{"compound": "ZrW2TiSi4", "space_group": "Pm", "system": "(001) plane strained biaxially by +1.5%", "method": "DFT-PBE", "lattice constant a [angstrom]": 4.999, "b-axis length [angstrom]": 4.042, "lattice parameter c [angstrom]": 6.118, "crystallographic density D_x [g/cm³]": 8.318, "mean distance to the closest neighbouring atom [angstrom]": 2.563, "shortest W nearest-neighbour distance [angstrom]": 2.592}